triclinic KB3S5 (space group P1) by HSE => calculated band-gap energy 3.60 eV